{"compound": "In2Zn3S4", "space_group": "P-4m2", "method": "HSE06", "calculated energy band gap [eV]": 0.70}